bare NiAl(110), surface Ni atom (bonded to 6 Al and 4 Ni, and to C of the adsorbate; level with the adsorbate-free surface's top heavy atom) beside reacted COS (split into CO (on Ni) and S (on Al and Ni)), coverage 1.08 per nm² / PBEsol ΔSCF on r2SCAN+rVV10 geometries (remark: its lab check passed, but had no case like this; other products may be lower) / binding energy E_b of the nickel 2p3/2 level with respect to the Fermi energy after calibration to one experimental line 853.70 eV / ΔBE(Ni 2p3/2) vs. the substrate peak 0.83 eV
bare NiSi(010), in the setting Pnma, whose b is the shortest axis, surface Ni atom (bonded to H and 4 Si, and to Si of the adsorbate; 0.2 Å above the adsorbate-free surface's top heavy atom) beside intact adsorbed SiH4, coverage 0.89 per nm² / PBEsol ΔSCF on r2SCAN+rVV10 geometries (remark: its lab check passed, but had no case like this; the thin slab distorts; the surface is metastable, as it has a lower form; its calibration, in a metal, may not carry over; at best metastable, as a reacted form is lower) / binding energy E_b of the nickel 2p3/2 level with respect to the Fermi energy after calibration to one experimental line 853.36 eV